Ga4SSb2Sn(102) surface (I-42m) was studied in r2SCAN+rVV10, where its surface energy γ equals 0.67 J m-2.

K2Te2Zn(010) surface (Ibam) was studied in r2SCAN+rVV10, where its surface energy γ equals 0.22 J m-2.

Within DFT (r2SCAN), MgPdSn(211) surface (F-43m) is found to have a surface energy γ of 1.08 J m-2.

Bi4S5Te(201) surface (C2/m) was studied in r2SCAN+rVV10, where its surface energy γ equals 0.27 J m-2.

Within DFT (r2SCAN), the (011) face of sodium zinc orthosilicate (Na2ZnSiO4) (Pc) (remark: may be polar) is found to have a surface energy γ of 0.83 J m-2.

FeVZr(010) surface (Amm2) was studied in DFT (r2SCAN), where its surface energy γ equals 2.30 J m-2.

Within r2SCAN+U, Mg7NiO8(112) surface (P4/mmm) is found to have a surface energy γ of 3.18 J m-2.

MnNi3ScZr(0001) surface (R3m) was studied in DFT (r2SCAN), where its surface energy γ equals 1.91 J m-2.

Within DFT (r2SCAN), MgPt5Si(113) surface (P4/mmm) is found to have a surface energy γ of 1.80 J m-2.

The (0001) surface of SrGa2O(BO3)2 (R-3c) was studied in r2SCAN+rVV10, where its surface energy γ equals 1.00 J m-2.

CaAl2Si2-type As2BaMg2(10-11) surface (P-3m1) was studied in DFT (r2SCAN), where its surface energy γ equals 0.49 J m-2.

Within DFT (r2SCAN), AgAuO2(11-1) surface (P2_1/c) is found to have a surface energy γ of 1.02 J m-2.

Within DFT (r2SCAN), melilite-type Ca2Ge2O7Zn(101) surface is found to have a surface energy γ of 0.85 J m-2.

Within DFT (r2SCAN), Ag4O3(101) surface (I4_1/amd) is found to have a surface energy γ of 0.57 J m-2.

Within r2SCAN+rVV10, Ca5O6Zn(101) surface (C2) is found to have a surface energy γ of 0.87 J m-2.

Within DFT (r2SCAN), Ge2NiY(001) surface (Cmcm) (NM calculation) is found to have a surface energy γ of 1.06 J m-2.